Simulation summary

compound; space group; system; experiment; functional; remark; result
ordered Sn₀.₂₅Si₀.₂₅Ge₀.₅; R3m, no. 160; -; -; WC; doubtful: it includes the strain energy of another functional's geometry; E_form 0.1 eV/atom
B1 AlN (110); -; 5.7 Å thin film; AlN (P63mc): ionisation energy 9.5 eV (air-exposed epitaxial film, unchanged after sputter and anneal, synchrotron ARUPS); DFT (LDA); -; ionization potential (IP) 4.8 eV